Computed values

Ca4DyO(BO3)3 (space group Cm); r²SCAN; electron band mass: 0.67 m₀